L1₁-ordered PtCu
functional: WC
ab-plane ρ × λ: 6.781 10⁻¹⁶ Ω m²
bulk resistivity × MFP, c direction: 15.53 10⁻¹⁶ Ω m²

BaPtGaSn2 (I4mm)
functional: PBEsol
ab-plane ρ × λ: 26.42 10⁻¹⁶ Ω m²
bulk resistivity × MFP, c direction: 19.49 10⁻¹⁶ Ω m²
VRH Poisson's ratio: 0.286
vL (polycrystal): 3.671 km/s
polycrystalline shear wave velocity: 2.009 km/s
ΘD (elastic): 229.4 K

Hf2Zr2O (P4/mmm)
functional: PBEsol
ab-plane ρ × λ: 10.71 10⁻¹⁶ Ω m²
bulk resistivity × MFP, c direction: 10.46 10⁻¹⁶ Ω m²
VRH Poisson's ratio: 0.277
vL (polycrystal): 4.824 km/s
polycrystalline shear wave velocity: 2.680 km/s
ΘD (elastic): 339.5 K

AgIn (P63/mmc)
functional: r2SCAN
ab-plane ρ × λ: 8.641 10⁻¹⁶ Ω m²
bulk resistivity × MFP, c direction: 9.860 10⁻¹⁶ Ω m²

Ti2PtN (R-3m)
functional: PBEsol
ab-plane ρ × λ: 8.852 10⁻¹⁶ Ω m²
bulk resistivity × MFP, c direction: 41.20 10⁻¹⁶ Ω m²
VRH Poisson's ratio: 0.306
vL (polycrystal): 6.042 km/s
polycrystalline shear wave velocity: 3.195 km/s
ΘD (elastic): 459.3 K

WN (P63/mmc)
functional: r2SCAN
ab-plane ρ × λ: 4.972 10⁻¹⁶ Ω m²
bulk resistivity × MFP, c direction: 9.061 10⁻¹⁶ Ω m²
energy difference ΔE with respect to the Cm phase: 201.7 meV per atom

SrCa2LiN (P4/mmm)
functional: PBEsol
ab-plane ρ × λ: 18.72 10⁻¹⁶ Ω m²
bulk resistivity × MFP, c direction: 16.12 10⁻¹⁶ Ω m²
VRH Poisson's ratio: 0.237
vL (polycrystal): 5.349 km/s
polycrystalline shear wave velocity: 3.142 km/s
ΘD (elastic): 350.4 K

Y4ZrCu (P4/mmm)
functional: PBEsol
ab-plane ρ × λ: 12.27 10⁻¹⁶ Ω m²
bulk resistivity × MFP, c direction: 38.38 10⁻¹⁶ Ω m²
VRH Poisson's ratio: 0.267
vL (polycrystal): 4.146 km/s
polycrystalline shear wave velocity: 2.338 km/s
ΘD (elastic): 261.8 K

V2In (I4/mmm), uniaxial [001] strain of -1.5%
functional: PBEsol
ab-plane ρ × λ: 8.698 10⁻¹⁶ Ω m²
bulk resistivity × MFP, c direction: 47.13 10⁻¹⁶ Ω m²
energy difference ΔE with respect to the unstrained lattice: 1.873 meV per atom
uniaxial stress (tension positive): -2.650 GPa

YTiIr2 (P4/mmm)
functional: r²SCAN+D3(BJ)
ab-plane ρ × λ: 14.16 10⁻¹⁶ Ω m²
bulk resistivity × MFP, c direction: 8.239 10⁻¹⁶ Ω m²

body-centered cubic tantalum, uniaxial [001] strain of -1%
functional: r2SCAN
ab-plane ρ × λ: 4.394 10⁻¹⁶ Ω m²
bulk resistivity × MFP, c direction: 4.235 10⁻¹⁶ Ω m²
energy difference ΔE with respect to the unstrained lattice: 0.550 meV per atom
uniaxial stress (tension positive): -1.230 GPa

CaZnSn (P4/nmm)
functional: PBEsol
ab-plane ρ × λ: 28.73 10⁻¹⁶ Ω m²
bulk resistivity × MFP, c direction: 66.84 10⁻¹⁶ Ω m²
VRH Poisson's ratio: 0.271
vL (polycrystal): 4.008 km/s
polycrystalline shear wave velocity: 2.245 km/s
ΘD (elastic): 258.7 K